| formula | case | method | remark | result |
|---|---|---|---|---|
| low-cristobalite SiO2(101) carrying 4.9 single (Q³) SiOH groups per 100 Å² | reaction O-Zr(NMe2)3* + N2H4 → O-Zr(NMe2)2(NHNH2)* + HNMe2 (co-reactant's ligand exchange; following O-H* + Zr(NMe2)4 → O-Zr(NMe2)3* + HNMe2; the grafted Zr is bonded to one O and one OH of the surface), periodic cell with a 1.63 nm² cross section | transition-state theory on HSE06-D3(BJ)//r²SCAN+rVV10 with a ωB97M-V cluster correction | r2SCAN+rVV10 missed its lab check on barriers; a barrierless path may exist; the starting surface has a lower form | log10 of the rate constant (s⁻¹) for reaction from the adsorbed state at 100 °C 2.8; log10 of the rate constant (s⁻¹) for reaction from the adsorbed state at 200 °C 5.0; log10 of the rate constant (s⁻¹) for reaction from the adsorbed state at 300 °C 6.4; log10 of the rate constant (s⁻¹) for reaction from the adsorbed state at 400 °C 7.4 |
| β-Si3N4(0001) with a mixed termination of 6.0 OH nm⁻² and 6.0 NH nm⁻² | etch step (*N)2(*NH)Si(OH) + HF(g) + NH3(g) → (*N)(*NH)SiF(OH) + *NH + NH3(g) (HF breaking the Si-N back bond (to *N), with NH3 as the proton's relay), periodic slab with a lateral area of 1.50 nm² | transition-state theory on r²SCAN+rVV10 | this method missed its lab check on barriers; a higher saddle may lie on the way; a proton is already shared or passed in the adsorbed state; the saddle covers only a later part of the step; the surface is metastable, as it has a lower form | log10 of the rate constant in s⁻¹ for reaction from the adsorbed state at 25 °C -10.6; log10 of the rate constant in s⁻¹ for reaction from the adsorbed state at 250 °C -0.1; log10 of the rate constant in s⁻¹ for reaction from the adsorbed state at 600 °C 5.5 |
| hydroxylated (0001) surface of α-Al2O3 with a bridging OH density of 15.3 nm⁻² | reaction O-H* + (O)2HfCl2* → (O)3HfCl* + HCl (later ligand exchange; following O-H* + HfCl4 → O-HfCl3* + HCl and then O-H* + O-HfCl3* → (O)2HfCl2* + HCl; the grafted Hf is bonded to two O and one OH of the surface), 1.37 nm² slab cell | transition-state theory on r²SCAN+rVV10 | this method missed its lab check on barriers; a lower path may exist; may be largely strain; the products lie above the transition state; the saddle may be that of another motion | log10 of the rate constant in s⁻¹ at 100 °C -11.8; log10 of the rate constant in s⁻¹ at 200 °C -6.3; log10 of the rate constant in s⁻¹ at 300 °C -2.6; log10 of the rate constant in s⁻¹ at 400 °C -0.1 |